Computed values

HCOOH adsorbed on Ir(211) precovered with 1.6 acac per nm², 1.82 nm² cell, acac: acetylacetonate; rev-vdW-DF2 (remark: this method missed its lab check on clean surfaces; the layer rearranges into a lower form than its reference; the search may have missed a lower arrangement of the layer; the clean surface's cell may differ in width); change in adsorption energy relative to the clean surface (positive = weaker binding) 0.12 eV
InF3 (01-12) surface, ligand transfer F* + GaCl3 → Cl* + GaFCl2, which hands Cl to a top In atom (originally bonded to 6 F), 1.17 nm² supercell; ωB97M-V//r2SCAN+rVV10 (remark: r2SCAN+rVV10 missed its lab check on barriers; a higher saddle may lie on the way; a more strongly bound state lies off this path); overall activation barrier including product desorption (maximum energy increase from any state to a subsequent one) 1.75 eV
F-substituted a-Al2O3 (initially bare, 5.4 O nm⁻² replaced, 2 F for each), 1.11 nm² supercell; r2SCAN+rVV10 (remark: a rebuilt layer, which a real surface needn't reach; one patch of a glass that a learned potential made; the slab may be too thin); mean Bader charge per added fluorine atom bonded to 2 Al -0.91 e; mean bonded F-Al interatomic distance, added F attached to 2 Al 1.814 Å
gas-phase reaction GeCl4 + PH3 → GeCl3PH2 + HCl; ωB97M-V//ωB97X-D3(BJ); ΔH_rxn at 298 K 27.3 kJ mol⁻¹; reaction Gibbs energy ΔrG at 100 °C and 1 bar 21.0 kJ mol⁻¹; reaction Gibbs energy ΔrG at 200 °C and 1 bar 19.3 kJ mol⁻¹; reaction Gibbs energy ΔrG at 300 °C and 1 bar 17.5 kJ mol⁻¹; reaction Gibbs energy ΔrG at 400 °C and 1 bar 15.6 kJ mol⁻¹
Ge(111) whose top-layer Ge atoms each carry one H, etch step (*Ge)3GeBr + H2O(g) → (*Ge)2GeBr(OH) + *GeH (H2O breaking the Ge-Ge back bond), 1.25 nm² supercell; r2SCAN+rVV10 (remark: this method missed its lab check on barriers); activation barrier relative to the adsorbed state 2.25 eV; relative energy of the transition state, with the separated reactants as zero 2.04 eV; Eb,rev 1.19 eV
substitutional N on the C site with added H near the SiO2/4H-SiC{0001} interface, 3.9 Å from the SiO2/4H-SiC(0001) Si-face interface (interface 1), on the 4H-SiC side; TASK (remark: one site in one model; the passivant doesn't stay bonded at the defect; its depth differs with its charge; the same calculation in HSE06 missed its lab check); +2/0 CTL referenced to the 4H-SiC VBM 0.82 eV
SiCl4 on Si-terminated tetragonal MoSi2(112) with 19.4 preadsorbed Mo atoms per nm², supercell area of 1.24 nm²; optB88-vdW//rev-vdW-DF2 (remark: the same calculation in rev-vdW-DF2 missed its lab check on clean surfaces; an adsorbed state may be short-lived; it may split as it lands); adsorption energy E_ads (negative = bound) -1.09 eV
TS2 structure on the Ga–As cleavage pathway of Ga(OH)2(H2O)-AsH2 (a molecular model of GaAs) reacting with HF in water, 2 further explicit waters, etchant at 1 mol/L, a path on which the metal first binds the new group; at this point: 3 H transfers; ωB97M-V/SMD//B3LYP-D4; Wiberg bond order (WBO) of the gallium–arsenic bond to the leaving group 0.80; IAO charge on the central Ga atom 1.18 e; charge of the departing As atom in the intrinsic atomic orbital basis 0.11 e
bond-scission step SiCl3N(C(CH3)(NCH3))(CH3)* -> SiCl2N(C(CH3)(NCH3))(CH3)* + Cl* on Ni/Si-terminated NiSi(010) in the b < a < c axis setting; r2SCAN+rVV10//rev-vdW-DF2 (remark: the same calculation in rev-vdW-DF2 missed its lab check; a lower, chelated state may have been missed; the saddle is mainly another motion than the bond's breaking); Ea from the adsorbed reactant 0.64 eV
Pt (Fm-3m), Ar migration by the interstitial mechanism, at rest Ar takes a site of Pt and pushes that atom out; r2SCAN+rVV10 + harmonic transition-state theory on rescaled r2SCAN geometries and vibrations (remark: not checked against measurements; run without spin, though r2SCAN would give the crystal moments; the small cell strains the interstitial, raising its energy; the small cell strains the saddle, raising its energy; the barrier differs much at the rougher settings that chose the path; most of the impurity would be trapped at vacancies, so a measured diffusivity would be lower; reaching this path from the most stable site may cost more); log₁₀ D (D in m²/s) at 100 °C -17.3; log₁₀ D (D in m²/s) at 400 °C -12.9; log₁₀ D (D in m²/s) at 800 °C -10.9; Arrhenius activation energy Ea of diffusion at 400 °C 0.72 eV; common logarithm of the diffusion frequency factor D₀ in m²/s at 400 °C -7.5
amorphous Ga2O3, O atom (bonded to 3 Ga; 3.71 Å from the defect) at an O vacancy (charge +2; the missing O was bonded to 3 Ga; nearest metals Ga at 1.9 Å, Ga at 2.1 Å, Ga at 2.4 Å, Ga at 3.5 Å and Ga at 3.5 Å); HSE06 on r2SCAN geometries (remark: such values missed their lab check; a learned potential made the glass); NQCC C_Q for ¹⁷O 5.77 MHz
MgO (Fm-3m), N on O's site next to Na on Mg's site, charge +1, spin 1/2, about Cs symmetry, nucleus: O with 6 Mg at 2.09 to 2.17 Å, 2.7 Å from the atom with the most spin, mean of 2 alike; DD-PBE0 on HSE06 geometries (remark: this charge is never the stable one); ¹⁷O isotropic hyperfine coupling constant -4.94 MHz; ¹⁷O anisotropic hfi parameter (A∥ − a)/2 -4.45 MHz; Voronoi atomic spin population ρ 0.023 electrons
amorphous In-Ga oxide (In:Ga = 3:1), In atom (bonded to 6 O; 3.24 Å from the defect) at interstitial H (charge -1; as H on metal; nearest metals In at 1.9 Å, In at 2.0 Å, Ga at 2.7 Å, In at 3.2 Å and In at 3.2 Å); LAK on r2SCAN geometries (remark: such values missed their lab check, which had only other elements; a learned potential made the glass; usually not the lowest form at this charge; includes a lasting rearrangement of the glass); ¹¹⁵In C_Q -93 MHz
HfO2 (amorphous, 6.7 surface F per nm²), surface Hf atom (bonded to 3 O and 3 F, and to S of the adsorbate; 2.7 Å below the adsorbate-free surface's top heavy atom) beside intact adsorbed EtSH, θ = 0.84 nm⁻²; HSE06 ΔSCF on r2SCAN+rVV10 geometries (remark: its lab check passed, but had no case like this; one small patch, and a learned potential made the glass; the surface is metastable, as it has a lower form; its calibration, in a metal, may not carry over; less sure for a transition metal in a compound); binding energy Eb of the hafnium 4f7/2 level with respect to the vacuum level of the surface without adsorbates (calibrated to one measured line) 22.54 eV
a single Ta adatom on Au(111) under 1.5% of biaxial tension; transition-state theory on PBEsol (remark: not checked against measurements; the adatom is metastable, as it's lower once it enters or rearranges the surface; the prefactor is assumed, and may be tenfold off); adatom hop rate per path along the easy diffusion direction at 25 °C 1e+10 s⁻¹; adatom hop rate per path along the easy diffusion direction at 100 °C 4.6e+10 s⁻¹; adatom hop rate per path along the easy diffusion direction at 250 °C 2.8e+11 s⁻¹
the reaction Ti(CH2)(CH3)Cp2* → Ti(CH3)Cp2* + CH2* on Si/Ti-terminated Ti5Si3(0001); r2SCAN+rVV10//rev-vdW-DF2 (remark: the same calculation in rev-vdW-DF2 missed its lab check; a bond is so stretched that an adsorbate may be little more than its pieces; run without spin, with rev-vdW-DF2's change with spin added; the program warned about an electronic state; an adsorbate's ring lies on the surface, and has nearly left its metal; the barrier may be far too high, as the path may not begin at the reactant's lowest pose); Ea from the adsorbed reactant 0.95 eV